Calculated properties

formula	case	theory	remark	result
N dopant at the O site of amorphous In-Zn-O with cation ratio In:Zn = 5:1	at an O site originally bonded to Zn at 1.90 Å, In at 2.09 Å, In at 2.22 Å	DD-PBE0	a learned potential made the glass; not checked against measurements, and a related check on crystals missed; one site in one model	transition level below conduction band (+1/-1) 0.01 eV; transition level above valence band (+1/-1) 2.65 eV
first transition state in the aqueous cleavage of the Hf-O bond of Hf(OH)3-OZr(OH)3 (a cluster model of doped or mixed HfO2) by HCl	3 further explicit waters, etchant at 1 mol/L, its parts already together, a path on which the metal first binds the new group; at this point: Hf-Cl forms	B3LYP-D4/C-PCM	-	Hf-O distance (bond to the leaving group) 2.105 Å; magnitude of the imaginary frequency 65 cm-1; Hf-Cl distance (forming bond) 3.506 Å; angle between the forming bond and the bond to the leaving group 60 degrees